{"formula": "the reactant complex of the gas-phase ligand exchange SnCl2 + Zn(C2H5)2 → Sn(C2H5)Cl + Zn(C2H5)Cl", "case": "singlet", "xc": "r2SCAN-D4//ωB97X-D3(BJ)", "remark": "not checked against measurements", "enthalpy at 298 K relative to the separated reactants [kJ/mol]": -38.8}
{"formula": "the reactant complex of the gas-phase oxidative addition IrCl3 + SiH4 → IrH(SiH3)Cl3", "case": "triplet", "xc": "r2SCAN-D4//ωB97X-D3(BJ)", "remark": "not checked against measurements; strong spin-orbit coupling is left out", "enthalpy at 298 K relative to the separated reactants [kJ/mol]": -4.1}
{"formula": "intermediate in the gas-phase ligand-exchange reaction ScBr₃ + AlI₃ → ScBr₂I + AlBrI₂", "case": "in the singlet state, with the new bonds and those yet to be cleaved", "xc": "PBE0-D3(BJ)//ωB97X-D3(BJ)", "remark": "not checked against measurements", "enthalpy at 298 K relative to the separated reactants [kJ/mol]": -150.9}
{"formula": "the reactant complex of the gas-phase abstraction Ru(CH2CHCHCH2)(PhEt) + OH → Ru(cyclo[C(CH2CH2)CHCHCHCHCH])(CH2CHCHCH2) + H2O", "case": "doublet; PhEt: ethylbenzene", "xc": "r2SCAN-D4//ωB97X-D3(BJ)", "remark": "not checked against measurements", "enthalpy at 298 K relative to the separated reactants [kJ/mol]": -147.4}
{"formula": "pre-reactive complex for the protonolysis reaction Zn(C₂H₅)₂ + N₂H₄ → Zn(NH₂NH)(C₂H₅) + C₂H₆ in the gas phase", "case": "spin singlet", "xc": "r2SCAN-D4//ωB97X-D3(BJ)", "remark": "not checked against measurements", "enthalpy at 298 K relative to the separated reactants [kJ/mol]": -44.5}
{"formula": "post-reaction complex of the gas-phase protolysis Rh(CH₂CHCH₂)₃ + HCOOH → Rh(CH₂CHCH₂)₂(HCOO) + CH₃CHCH₂", "case": "spin singlet", "xc": "PBE0-D3(BJ)//ωB97X-D3(BJ)", "remark": "not checked against measurements", "enthalpy at 298 K relative to the separated reactants [kJ/mol]": -46.9}
{"formula": "intermediate of the gas-phase silylation Rh(hfac)(CO)2 + Si2H6 → Rh(SiH3)(CO)2 + SiH3OC(CF3)(CHC(CF3)(O))", "case": "singlet, whose only reacting bonds are the old Rh-O and the new Rh-Si; hfac: hexafluoroacetylacetonate", "xc": "PW6B95-D3(BJ)//ωB97X-D3(BJ)", "remark": "not checked against measurements", "enthalpy at 298 K relative to the separated reactants [kJ/mol]": -31.1}
{"formula": "product complex of the gas-phase ligand exchange Sc(MeCp)3 + AlH3 → ScH(MeCp)2 + AlH2(MeCp)", "case": "spin singlet", "xc": "PW6B95-D3(BJ)//ωB97X-D3(BJ)", "remark": "not checked against measurements", "enthalpy at 298 K relative to the separated reactants [kJ/mol]": -143.2}
{"formula": "pre-reactive complex for the protonolysis reaction ZrCl₄ + HCOOH → Zr(HCOO)Cl₃ + HCl in the gas phase", "case": "spin singlet", "xc": "PBE0-D3(BJ)//ωB97X-D3(BJ)", "remark": "not checked against measurements", "enthalpy at 298 K relative to the separated reactants [kJ/mol]": -70.7}
{"formula": "reactant complex of the gas-phase reaction Hf(CH3O)(MeCp)2(CH3) + C6H5OH → Hf(OC6H5)(CH3O)(MeCp)(CH3) + MeCpH", "case": "singlet; second reactant: a molecular model of a phenolic hydroxyl; surface modeled: an oxidised carbon mask, or a resist; MeCpH: 1-methylcyclopentadiene", "xc": "PBE0-D3(BJ)//ωB97X-D3(BJ)", "remark": "not checked against measurements", "enthalpy at 298 K relative to the separated reactants [kJ/mol]": -41.9}
{"formula": "the product complex of the gas-phase ligand exchange SiHCl3 + AlH(CH3)2 → SiH2Cl2 + Al(CH3)2Cl", "case": "singlet", "xc": "r2SCAN-D4//ωB97X-D3(BJ)", "remark": "not checked against measurements", "enthalpy at 298 K relative to the separated reactants [kJ/mol]": -110.6}
{"formula": "the product complex of the gas-phase ligand exchange MoOF4 + SiH(CH3)3 → MoH(O)F3 + SiF(CH3)3", "case": "singlet", "xc": "PW6B95-D3(BJ)//ωB97X-D3(BJ)", "remark": "not checked against measurements", "enthalpy at 298 K relative to the separated reactants [kJ/mol]": -81.6}
{"formula": "reactant complex of the gas-phase insertion WH2Cp2 + SiCl2 → WH(SiHCl2)Cp2", "case": "spin singlet", "xc": "ωB97M-V//ωB97X-D3(BJ)", "remark": "not checked against measurements", "enthalpy at 298 K relative to the separated reactants [kJ/mol]": -65.9}
{"formula": "the reactant complex of the gas-phase abstraction ReF6 + SiH3 → ReF5 + SiH3F", "case": "triplet", "xc": "PW6B95-D3(BJ)//ωB97X-D3(BJ)", "remark": "not checked against measurements; strong spin-orbit coupling is left out", "enthalpy at 298 K relative to the separated reactants [kJ/mol]": -11.1}
{"formula": "intermediate of the gas-phase reaction HfI4 + HOSiH2OSiH2OH → Hf(OSiH2OSiH2OH)I3 + HI", "case": "singlet, whose only reacting bonds are the old Hf-I and the old H-O and the new Hf-O and the new H-O; path: proton relay through the neighboring OH; second reactant: a molecular model of a pair of neighbouring silanols; surface modeled: silica", "xc": "PBE0-D3(BJ)//ωB97X-D3(BJ)", "remark": "not checked against measurements", "enthalpy at 298 K relative to the separated reactants [kJ/mol]": -62.1}
{"formula": "the product complex of the gas-phase reaction HfCp2Cl2 + SiH(NH2)3 → HfHCpCl2 + Si(NH2)3(cyclo[CHCHCHCHCH])", "case": "singlet; second reactant: a molecular model of a hydride on nitride; surface modeled: silicon nitride", "xc": "PBE0-D3(BJ)//ωB97X-D3(BJ)", "remark": "not checked against measurements", "enthalpy at 298 K relative to the separated reactants [kJ/mol]": 58.4}
{"formula": "reactant complex of the gas-phase abstraction Pt(MeCp)(CH3)3 + H → Pt(MeCp)(CH2)(CH3)2 + H2", "case": "spin multiplicity 2", "xc": "PW6B95-D3(BJ)//ωB97X-D3(BJ)", "remark": "not checked against measurements", "enthalpy at 298 K relative to the separated reactants [kJ/mol]": -1.1}
{"formula": "reactant complex of the gas-phase oxidative addition Ru(PhEt) + CH3CH2I → Ru(C2H5)(PhEt)I", "case": "triplet; PhEt: ethylbenzene", "xc": "ωB97M-V//ωB97X-D3(BJ) (ωB97X-V for some structures)", "remark": "not checked against measurements", "enthalpy at 298 K relative to the separated reactants [kJ/mol]": -88.1}
{"formula": "product complex of the gas-phase abstraction MoH2Cp2 + Cl → MoHCp2 + HCl", "case": "spin multiplicity 2", "xc": "ωB97M-V//ωB97X-D3(BJ)", "remark": "not checked against measurements", "enthalpy at 298 K relative to the separated reactants [kJ/mol]": -186.0}
{"formula": "intermediate in the gas-phase ligand-exchange reaction NbF₅ + Al(CH₃)₃ → Nb(CH₃)F₄ + Al(CH₃)₂F", "case": "in the singlet state, with the new bonds and those yet to be cleaved", "xc": "PBE0-D3(BJ)//ωB97X-D3(BJ)", "remark": "not checked against measurements", "enthalpy at 298 K relative to the separated reactants [kJ/mol]": -98.6}
{"formula": "pre-reactive complex in the gas-phase reaction of Al(CH₃)₃ with (CH₃)₃CNH₂ forming Al((CH₃)₃CNH)(CH₃)₂ and CH₄", "case": "spin singlet", "xc": "r2SCAN-D4//ωB97X-D3(BJ)", "remark": "not checked against measurements", "enthalpy at 298 K relative to the separated reactants [kJ/mol]": -110.9}
{"formula": "pre-reactive complex in the gas-phase reaction of ScCl₃ with CH₃CH(CH₃)OH forming Sc(CH₃CH(CH₃)O)Cl₂ and HCl", "case": "spin singlet", "xc": "ωB97M-V//ωB97X-D3(BJ)", "remark": "not checked against measurements", "enthalpy at 298 K relative to the separated reactants [kJ/mol]": -152.2}
{"formula": "intermediate in the gas-phase ligand-exchange reaction MoO₂Br₂ + BCl₃ → MoO₂BrCl + BBrCl₂", "case": "in the singlet state, with the new bonds and those yet to be cleaved", "xc": "ωB97M-V//ωB97X-D3(BJ)", "remark": "not checked against measurements", "enthalpy at 298 K relative to the separated reactants [kJ/mol]": 40.8}
{"formula": "intermediate in the gas-phase ligand-exchange reaction IrCl(CO)₃ + AlH(CH₃)₂ → IrH(CO)₃ + Al(CH₃)₂Cl", "case": "singlet, both breaking and forming bonds present, off the reaction path", "xc": "PW6B95-D3(BJ)//ωB97X-D3(BJ)", "remark": "not checked against measurements", "enthalpy at 298 K relative to the separated reactants [kJ/mol]": -166.1}